[PBEsol ΔSCF on r2SCAN+rVV10 geometries] clean (100) surface of MgO, surface Mg atom (bonded to 4 O, and to F of the adsorbate; 0.1 Å below the adsorbate-free surface's top heavy atom) beside reacted hexafluorobutadiene (split into C4F5 (on Mg and O) and F (on Mg)), surface concentration Γ = 0.71 nm⁻² (remark: its lab check passed, but had no case like this; other products may be lower): Mg 2p3/2 CLS relative to the substrate component = 1.19 eV